First-principles data

Within r2SCAN+rVV10, BiCuSe3Sr (P2_1/m, No. 11) is found to have a Bi 6s orbital occupancy per atom of 2.0, a centre of gravity of the occupied Bi 6s states with respect to the top of the valence band of -10.93 eV, a Bi 6p orbital occupancy per atom of 2.2, a Cu 3d orbital occupancy per atom of 9.8, a centre of gravity of the occupied Cu 3d states with respect to the top of the valence band of -1.97 eV and a Se 4p orbital occupancy per atom of 4.9.